An O atom (bonded to 5 Zn; 2.52 Å from the defect) at interstitial H (charge -1; as H on metal; nearest metals Zn at 1.7 Å, Zn at 1.9 Å, Zn at 2.1 Å, Ga at 2.7 Å and Zn at 2.7 Å) in low-density amorphous InGaZnO₄ (5.53 g/cm³) was studied in LAK on r²SCAN geometries (remark: such values missed their lab check; a learned potential made the glass; usually not the lowest form at this charge), where its ¹⁷O quadrupole coupling C_Q (eQV_zz/h) equals 2.95 MHz.